Simulation summary

α-cristobalite SiO2(101) surface with 4.9 single silanol groups/nm², reaction O-SiH2(NEt2)* + H2O → O-SiH(NEt2)(OH)* + H2 (co-reactant's ligand exchange; following O-H* + SiH2(NEt2)2 → O-SiH2(NEt2)* + HNEt2; the grafted Si is bonded to one O of the surface), 1.63 nm² cell; transition-state theory on HSE06-D3(BJ)//r²SCAN+rVV10 with a CCSD(T) cluster correction (remark: r2SCAN+rVV10 missed its lab check on barriers; a higher saddle may lie on the way); log10 of the rate of crossing the barrier in s⁻¹ (from the gas at 1 Torr, per free site, 100 °C) -13.6; log10 of the rate of crossing the barrier in s⁻¹ (from the gas at 1 Torr, per free site, 200 °C) -10.6; log10 of the rate of crossing the barrier in s⁻¹ (from the gas at 1 Torr, per free site, 300 °C) -8.6; log10 of the rate of crossing the barrier in s⁻¹ (from the gas at 1 Torr, per free site, 400 °C) -7.2; log10 of the rate constant of crossing the barrier in s⁻¹ (from the adsorbed state, 100 °C) -11.5; log10 of the rate constant of crossing the barrier in s⁻¹ (from the adsorbed state, 200 °C) -6.7
H-Ge(111) surface with each top Ge atom singly terminated, etch step (*Ge)SiCl3 + HCl(g) → *GeH + SiCl4(g) (HCl breaking the last Si-Ge back bond), 1.25 nm² cell; transition-state theory on RPBE//r²SCAN+rVV10 (remark: r2SCAN+rVV10 missed its lab check on barriers); log10 of the rate of crossing the barrier in s⁻¹ (from the gas at 1 Torr, per free site, 25 °C) -32.0; log10 of the rate of crossing the barrier in s⁻¹ (from the gas at 1 Torr, per free site, 250 °C) -17.1; log10 of the rate of crossing the barrier in s⁻¹ (from the gas at 1 Torr, per free site, 600 °C) -9.1